Q: What does HSE06 give for FeNiZn (I4mm)?
A: The calculated band gap is 0.0 eV.

Task: estimate the r2SCAN result for SrCu2Ga2Al (Cmcm).
Answer: calculated band gap 0.0 eV

Q: What does HSE06 give for C15H11F3N2O2Pd (Cc)?
A: The calculated band gap is 3.3 eV.

Q: What does HSE06 give for C7H9NO (P21/c)?
A: The calculated band gap is 4.0 eV.